DFT-PBEsol predicts that Ti3Co2Cu3 (space group P-62m) has a density of electronic states g(E) within roughly 0.2 eV on either side of the Fermi level of 0.672 states/eV per atom, an arithmetic mean of the Voigt and Reuss shear moduli of 69.29 GPa, an E_VRH of 182.1 GPa, a C11 of 268.5 GPa, a C12 of 114.6 GPa and a C13 of 120.5 GPa.
AM05 predicts that a neutral K vacancy in KIrS2 (space group R-3m) (28-atom cell, from the pure elements) (remark: doubtful: it includes the strain energy of another functional's geometry) has a formation energy of 1.48 eV.
DFT-PBEsol predicts that the (110) surface of TiFe2Rh intermetallic (space group F-43m, cubic) (t_film = 4.2 Å) (remark: doubtful) has a mean nearest-neighbor separation of 2.390 Å, a film thickness measured between the outermost atomic centers of 2.201 Å and a minimum interatomic distance of 2.335 Å.
r²SCAN50 predicts that Ca2MnTaO6 (calcium manganese tantalum oxide) (space group P21/m, monoclinic) has a calculated highest occupied to lowest unoccupied eigenvalue gap of 5.694 eV and a largest atomic spin magnetic moment of 3.855 Bohr magnetons.
DFT (r2SCAN) predicts that Ga2BN2As (space group Imm2, orthorhombic) has a me* of 0.19 m_0.
DFT (r2SCAN) gives Ga_In (site 1 of 4) in In2AlAs3 (indium aluminum arsenide) (space group P1, triclinic) (site fraction 1/12) an energy of substitution of -0.14 eV.
hybrid DFT (HSE06) predicts that Sb_Bi in Sr2In2Bi2As (strontium indium bismuth arsenide) (space group C2/m, monoclinic) (site fraction 1/8) has a density of electronic states g(E) within roughly 0.4 eV on either side of the Fermi level of 0.267 states/eV per atom.
DFT (r2SCAN) gives neutral W_i in W2MoSe2Te4 (space group P-6m2, hexagonal) (36-atom simulation cell) (remark: doubtful: the moment doesn't fit the electron count, so bands are partly filled on this k-mesh) a net magnetic moment of the simulation cell (spin only) of 0.889 Bohr magnetons and a largest atomic spin magnetic moment of 0.195 Bohr magnetons.
r²SCAN+D3(BJ) gives the (010) surface of Cs2CaClI3 (space group Immm, orthorhombic) (t_film = 12.1 Å) (remark: doubtful: it includes the strain energy of another functional's geometry) a surface energy γ of 0.19 J/m2.
mBEEF predicts that neutral Co_Cu (next to 8 Al, 5 Cu and 1 Ru) in Ru2CoCu2Al5 intermetallic (space group P4mm, tetragonal) (relative to the pure elements, supercell of 40 atoms) (remark: doubtful: it includes the strain energy of another functional's geometry) has a formation energy of -0.38 eV.
rVV10 gives N_O (next to 1 W) in Ba2WMoO8 (barium tungsten molybdenum oxide) (space group I-4, tetragonal) (site fraction 1/16) a net magnetic moment of the simulation cell (spin only) of 1 Bohr magnetons and a largest atomic spin magnetic moment of 0.487 Bohr magnetons.
r²SCAN+D4 gives As substituting for Sb in InGaPSb (space group P3m1) (1 in 9) an energy of substitution of -0.41 eV.
DFT-PBEsol gives the (11-20) surface of MgYPt4Al2 intermetallic (space group R-3m, rhombohedral) (t_film = 8.6 Å) a density of electronic states g(E) within roughly 0.2 eV on either side of the Fermi level of 0.446 states/eV per atom.
DFT (r2SCAN) gives the (11-20) surface of CsScGeBr6 (space group P312, trigonal) (t_film = 14.0 Å) an E_vac − E_VBM of 6.64 eV.
rMS-RPBEl predicts that CaPtGa2 intermetallic (space group Cmcm, orthorhombic) has a density of electronic states g(E) within roughly 0.2 eV on either side of the Fermi level of 0.403 states/eV per atom.
r²SCAN+rVV10 gives NiCu2Si (space group I-4m2) a density of electronic states g(E) within roughly 0.2 eV on either side of the Fermi level of 0.395 states/eV per atom and an average electron speed at the Fermi level of 7.357 10⁵ m/s.